Calculated properties

the third transition state in the aqueous cleavage of the Si-H bond of Si(OH)-H on an edge of a ten-atom cage cut from silicon and capped with H, as on a (100) face (a cluster model of silicon) by water (helped by NH3), 3 further explicit waters, etchant at 1 mol/L, associative path; at this point: H transfer
functional: ωB97M-V/SMD//B3LYP-D4
IAO charge on the central Si atom: 1.12 e
IAO partial charge of the leaving hydrogen atom: -0.43 e

thermal ALD of Ru on Ru(10-11) from Ru(chd)(CO)3, then H2O, doses: 10 Pa for 2 s then 100 Pa for 10 s, with 5 s purges, chd: 1,3-cyclohexadiene
functional: a mean-field microkinetic model on rev-vdW-DF2 (worse than guessing on published processes)
remark: this model missed its lab check; the precursor already loosens a ligand as it lands; the model has no sink for the precursor's carbon, so any that stays limits growth; no sign that the precursor is stable; rests on which adsorbates are assumed to crowd each other; the precursor may go on decomposing, so the real window may end far lower; by-products leave only because the model's crowding weakens their binding
atomic layer deposition window, upper temperature (scanned 50–400 °C): 75 °C